MoNBr₂ (#40) by r2SCAN+U+rVV10 => modulus of rigidity (G) 22 GPa, modulus of elasticity in tension 53 GPa
Sc₅Nb₃Fe₆Be₉Al (#160) by PBEsol => modulus of rigidity (G) 66 GPa, modulus of elasticity in tension 171 GPa
BiFe₂O₅ (#55) by r2SCAN+U => modulus of rigidity (G) 64 GPa, modulus of elasticity in tension 161 GPa
SiS (silicon monosulfide) (#63) by r2SCAN+rVV10 => modulus of rigidity (G) 22 GPa, modulus of elasticity in tension 54 GPa